Formula  Space group  Theory  Width of hyperbolic range [eV]  Mean interband ε2 from 800 to 2500 nm
Ac3Bi2Te  Immm  r2SCAN+rVV10  0.00  0.28
YHf4S8  R-3m  r2SCAN meta-GGA  0.64  3.8
K2Cu2MgSe4  C2/m  r2SCAN meta-GGA  0.49  4.1
Hf6ZrAl  Amm2  r2SCAN meta-GGA  0.00  52
HfPd3Ga2  P-3m1  r2SCAN meta-GGA  0.00  29
Tb2Ni3B6  Cmmm  r2SCAN meta-GGA  0.00  37
Mg14SiBi  P-6m2  r2SCAN meta-GGA  0.00  77
Ag3Ga2Al4  P-1  r2SCAN meta-GGA  0.00  70
La2AuGa  P4/mmm  r2SCAN meta-GGA  0.00  37
Y6As3P2Se  C2/m  r2SCAN meta-GGA  0.00  0.44
Ba3ScIn4  P4/mmm  r2SCAN meta-GGA  0.00  30
D019 MgCd3  -  r2SCAN meta-GGA  0.00  88
Ca3Ga4Al4  Immm  r2SCAN meta-GGA  0.00  36
SrMgZn2Ga  I4mm  r2SCAN meta-GGA  0.00  29
Hf2ZrPd3  P4/mmm  r2SCAN meta-GGA  0.00  43
Zr10Bi7  P-31m  r2SCAN meta-GGA  0.00  39